DFT results

Calculations on the F_Ge defect in Ge with r2SCAN with HSE06 band edges (remark: an unsure finite-size correction; not converged with the cell's size; spin-orbit coupling matters here, and is left out; this method missed its lab check) yield an acceptor ionization energy (0/-) of 0.40 eV and a (0/-) defect level below the bottom of the conduction band of 0.36 eV.

Calculations on the reaction BuSH → SBu* + H* (by S-H scission; BuSH = butanethiol) on Cu(100) (clean surface) (1.01 nm² cell, gas at 10 Pa) with transition-state theory on optB88-vdW//r2SCAN+rVV10 (remark: r2SCAN+rVV10 missed its lab check on sticking probabilities; assumes that the H is carried off) yield a log10 of the site-normalized net reaction rate in s⁻¹ at 150 °C, with competing channels neglected of 4.4, a log10 of the site-normalized net reaction rate in s⁻¹ at 250 °C, with competing channels neglected of 4.4, a log10 of the site-normalized net reaction rate in s⁻¹ at 350 °C, with competing channels neglected of 4.3 and a log10 of the site-normalized net reaction rate in s⁻¹ at 450 °C, with competing channels neglected of 4.1.

With RPBE//rev-vdW-DF2, we obtain for the reaction Co(CO)2* → Co(CO)* + CO* on Co/Si-terminated CoSi(100) precovered with 8.5 SiCl per nm² (1.17 nm² cell) (remark: the layer rearranges into a higher form than its reference, and a lower one may exist; the search may have missed a lower arrangement of the layer; only an estimate, as no saddle converged) an energy barrier for the surface reaction from the adsorbed initial state of 0.07 eV and an Ea of the reverse step, with the products adsorbed apart as the reference of 1.13 eV.

Calculations on the etch step (*Ge)2SiF2 + F(g) → (*Ge)SiF3 + *Ge• (F• breaking the Si-Ge back bond, from the Si side; once the site has reacted with 1 F2; Ge in place of three of the site's Si neighbours) on silicon (100)-(2×1) with a single fluorine on each dimer atom (1.18 nm² cell) with r2SCAN+rVV10 (remark: this method missed its lab check on barriers; a barrierless path may exist; its electronic state is in doubt; semilocal DFT tends to lower or remove radicals' barriers; the path was followed in a higher electronic state; the saddle covers only a later part of the step) yield an activation barrier relative to the initial state of 0.03 eV and an energy of the transition state relative to the isolated reactants of -3.55 eV.

With DFT-HSE06, we obtain for the H_i defect in CdTe (in its lowest form at each charge) (remark: not checked against measurements) a ΔE^f (q = +1, EF = Ev, hydrostatic, ΔV/V0 = -1.5%) of 84 meV, a ΔE^f (q = +1, EF = Ev, hydrostatic, ΔV/V0 = +1.5%) of -82 meV, a change in defect formation energy at -2% biaxial strain in the (001) plane, most favorable orientation, charge state +1, Fermi level at the VBM of 122 meV, a change in defect formation energy at +2% biaxial strain in the (001) plane, most favorable orientation, charge state +1, Fermi level at the VBM of 6 meV, a formation enthalpy change of the defect in charge state +1 with uniaxial loading along [110] to -1% strain, preferred orientation, Fermi energy at the valence-band edge of 54 meV and a formation enthalpy change of the defect in charge state +1 with uniaxial loading along [110] to +1% strain, preferred orientation, Fermi energy at the valence-band edge of -2 meV.

Calculations on adsorbed NH3 on clean anatase-TiO2(101) (coverage 0.86 per nm², intact) with r2SCAN+rVV10 yield a net charge of the adsorbed species by Bader partitioning of 0.10 e and a VL shift upon adsorption of -0.76 eV.

With DFT-HSE06, we obtain for a vacancy of O in monoclinic ZrO2 [P21/c] (on the O site with 4 Zr neighbours at a mean 2.21 Å, net spin 1 μB at charge +1 and 0 μB at charge 0, in a metastable form at charge +1) (remark: such barriers missed their lab check, and real ones can be far lower) an Eb,n (classical, CC diagram, q = +1 before capture) of 0.16 eV and a Marcus electron-capture barrier, q = +1 of 0.14 eV.

With ωB97M-V//ωB97X-D3(BJ), we obtain for the gas-phase dissociative electron attachment e⁻ + Zr(MeCp)2Me(OMe) → Zr(MeCp)2Me + OCH3⁻ (remark: not checked against measurements) a 0 K thermochemical limit for the reaction of 2.86 eV.

Calculations on interstitial N in wurtzite ZnO [P63mc] (charge +2, spin 1/2, about Cs symmetry, nucleus: Zn with 3 O at 1.89 to 1.96 Å and 1 N at 1.97 Å, 1.97 Å from the atom with the most spin) with PBEsol on HSE06 geometries (remark: this charge is never the stable one; the isotropic part lacks core polarization) yield an isotropic hyperfine coupling constant of ⁶⁷Zn of -11.3 MHz and a b(⁶⁷Zn) (hyperfine convention A∥ = a + 2b) of 0.76 MHz.

Calculations on [CoCl4(H2O)2]- (solvent: water) (octahedral, singlet) with ωB97M-V/SMD//B3LYP-D4 with 12 explicit outer waters (remark: a closed shell was kept, though an open one is lower) yield a sum of IAO charges on the outer-shell water molecules of -0.02 e.

Calculations on Cl on O's site in amorphous InGaZnO4 (Fermi level at the conduction band minimum, against ½Cl2 and ½O2) with DFT-r2SCAN (remark: a learned potential made the glass; not checked against measurements) yield a SD of E_form over sites (charge state +1) of 0.60 eV.

With DFT-r2SCAN, we obtain for the Te_O defect in m-HfO2 (on the O site with 4 Hf neighbours at a mean 2.20 Å, net spin 0 μB at charge +6 and 1 μB at charge +5) (remark: it has rearranged away from the named sites; one charge is never the lowest (negative U); an unsure charge correction; such energies were too low in their lab check) a vertical transition energy for radiative electron capture, initial charge state +6 of 1.70 eV.

With ωB97M-V/SMD//B3LYP-D4, we obtain for the aqueous cleavage of the B-N bond of B(NH2)(OH)-NHB(NH2)2 (a cluster model of boron nitride) by F⁻ (3 further explicit waters, etchant at 1 mol/L, an alternative to the lowest path found, associative path) (remark: this method missed its lab check) a largest free energy barrier at 25 °C measured from the reactants or any preceding minimum of 99.9 kJ/mol.

Calculations on solid In(C6H14PSe2)3 (C6H14PSe2 has SMILES CC(C)P(=[Se])([Se-])C(C)C) (molecular crystal, space group P21/c, 4 formula units per primitive cell, hypothetical packing copied from the Ga analogue) with rev-vdW-DF2 (remark: this method missed its lab check on differences between like compounds; this functional's sublimation energies depend on the pseudopotentials) yield an electronic sublimation energy (no vibrational corrections) of 189.4 kJ/mol, a Δ_subH at 298 K (approximated by static Δ_subE − 2RT) of 184.4 kJ/mol, an energy required to separate the crystal into isolated molecules frozen at their crystal geometry of 225.8 kJ/mol and a single-molecule energy change on optimisation in vacuo from the solid-state geometry of -36.4 kJ/mol.

Calculations on polar o-Hf0.5Zr0.5O2 with 6.25% of the cations replaced by Gd and 1.56% of the O sites left vacant as compensation (stress-free, one quasi-random Hf15Zr15Gd2O63 cell, single domain, axis 1 the long one and 3 along the polarization as counted from fluorite) with DFT (LDA) (remark: not checked against measurements) yield an elastic constant C11 of 392 GPa, an elastic constant C22 of 385 GPa, an elastic constant C33 of 373 GPa, an elastic constant C23 of 132 GPa, an elastic constant C13 of 131 GPa and an elastic constant C12 of 164 GPa.

With harmonic transition-state theory on r2SCAN+rVV10//rev-vdW-DF2, we obtain for the reaction Al(CH3CH(CH2)CH3)(EtCp)* → Al(EtCp)* + CH3CH(CH2)CH3* on Al/Ni-terminated NiAl(110) (remark: the same calculation in rev-vdW-DF2 missed its lab check on barriers) a 200 °C forward rate constant, log10(k/s⁻¹) of 8.9, a 300 °C forward rate constant, log10(k/s⁻¹) of 9.5, a 400 °C forward rate constant, log10(k/s⁻¹) of 9.9 and a log10 of the reverse rate constant in s⁻¹ at 300 °C, per site at unit coverages of 7.2.